Mo1 Se1 Te1, free-standing 2D crystal, uniaxial strain of -1.2% in the sheet plane, transverse to the shortest primitive vector; PET-OMAD-S (machine-learned potential); energy difference ΔE with respect to the unstrained lattice: 1.361 meV atom⁻¹; uniaxial stress as force per unit width (positive for tension): -1.110 N/m
Mo1 S1 Se1, free-standing 2D crystal, uniaxially strained by +3.6% along a shortest lattice vector; PET-OMAD-S (machine-learned potential); energy difference ΔE with respect to the unstrained lattice: 12.85 meV atom⁻¹; uniaxial stress as force per unit width (positive for tension): 3.815 N/m
ordered Ga$_{0.5}$Al$_{0.5}$Sb (#156), biaxially strained by +2% in the (11-20) plane, cell otherwise fixed; MACE-MPA-0 (machine-learned potential); energy difference ΔE with respect to the unstrained lattice: 8.537 meV atom⁻¹; average in-plane stress (tensile positive): 2.192 GPa
zinc-blende CuCl (F-43m), -1% uniaxial strain along [001]; GFN1-xTB (tight binding); energy difference ΔE with respect to the unstrained lattice: 0.132 meV atom⁻¹; longitudinal stress in uniaxial tension (+) or compression (−): -0.205 GPa
ordered W$_{0.75}$Mo$_{0.25}$Se$_2$ (#44), biaxially strained by +1% in the (001) plane, cell otherwise fixed; CHGNet 0.3.0+D3(BJ) (machine-learned potential); energy difference ΔE with respect to the unstrained lattice: 1.530 meV atom⁻¹; average in-plane stress (tensile positive): 1.183 GPa
Ca2 F6 K1 Rb1 (#225), uniaxially strained by +3% along [001], zero transverse strain; PBE; energy difference ΔE with respect to the unstrained lattice: 4.419 meV atom⁻¹; longitudinal stress in uniaxial tension (+) or compression (−): 2.621 GPa
Ba1 Hf2 O6 Sr1 (#225), -0.5% biaxial strain parallel to (111); PET-MAD-S 1.6 (machine-learned potential); energy difference ΔE with respect to the unstrained lattice: 0.693 meV atom⁻¹; average in-plane stress (tensile positive): -1.575 GPa
Al2 Ga2 In1 Sb5 (#160), -2% biaxial strain parallel to (0001); PBE; energy difference ΔE with respect to the unstrained lattice: 8.242 meV atom⁻¹; average in-plane stress (tensile positive): -2.141 GPa
Mg2CuO3 (Immm), +1.6% uniaxial strain along [010], other dimensions held; MACE-MPA-0 (machine-learned potential); energy difference ΔE with respect to the unstrained lattice: 1.782 meV atom⁻¹; longitudinal stress in uniaxial tension (+) or compression (−): 3.585 GPa
ordered Sc$_{0.8}$In$_{0.2}$N (#12), -0.5% uniaxial strain parallel to [010]; PET-MAD-S 1.6 (machine-learned potential); energy difference ΔE with respect to the unstrained lattice: 0.337 meV atom⁻¹; longitudinal stress in uniaxial tension (+) or compression (−): -1.852 GPa
Ba1 Ca1 O6 Ti2 (#225), +1.5% biaxial strain parallel to (111); rigid-ion Morse (force field); energy difference ΔE with respect to the unstrained lattice: 6.242 meV atom⁻¹; average in-plane stress (tensile positive): 5.343 GPa
ZrTiO4 (Cmmm), +2% biaxial strain in the (001) plane, other dimensions held; rigid-ion Morse (force field); energy difference ΔE with respect to the unstrained lattice: 15.45 meV atom⁻¹; average in-plane stress (tensile positive): 10.13 GPa